We ran SevenNet-l3i5 (machine-learned potential) on intermetallic YZrInGa (P4mm) and found that its arithmetic mean of the Voigt and Reuss shear moduli is 24.20 GPa, its VRH-averaged elastic modulus E is 66.13 GPa, its elastic constant C<sub>11</sub> is 104.7 GPa, its elastic constant C<sub>12</sub> is 61.40 GPa, its elastic constant C<sub>13</sub> is 76.00 GPa and its elastic constant C<sub>33</sub> is 109.9 GPa.
We ran GGA-PBEsol on Cu2HfP2 (P-3m1) (at 8 GPa) and found that its DOS within ~0.2 eV of E<sub>F</sub> is 0.127 states/eV per atom.
When Ga<sub>3</sub>AlP<sub>4</sub> (gallium aluminum phosphide) (P-4m2) (-0.75% biaxial strain in the (001) plane) is calculated with LAK, the mean atomic volume is 21 A^3/atom.
When intermetallic Hf<sub>2</sub>Cr<sub>3</sub>Mn (R-3m) (+2.4% uniaxial strain along [11-20]) is calculated with AM05, the mean atomic volume is 14 A^3/atom.
When intermetallic TaV<sub>2</sub>Ru (F-43m) is calculated with GGA-PBEsol, the ρ(300 K) is 9 μΩ·cm.
We ran GGA-PBEsol on SrMgAl3 (I-4m2) and found that its DOS within ~0.2 eV of E<sub>F</sub> is 0.270 states/eV per atom, its arithmetic mean of the Voigt and Reuss shear moduli is 38.72 GPa, its VRH-averaged elastic modulus E is 92.68 GPa, its elastic constant C<sub>11</sub> is 85.62 GPa, its elastic constant C<sub>12</sub> is 34.10 GPa and its elastic constant C<sub>13</sub> is 26.67 GPa.
We ran GGA-PBEsol on Sc<sub>2</sub>InN<sub>3</sub> (scandium indium nitride) (P2/m) and found that its calculated min. direct gap is 0.744 eV.
We ran vdW-DF2 on Mg<sub>2</sub>La<sub>2</sub>Ag<sub>2</sub>Si<sub>3</sub>Ge (C2) and found that its mean atomic volume is 23 A^3/atom.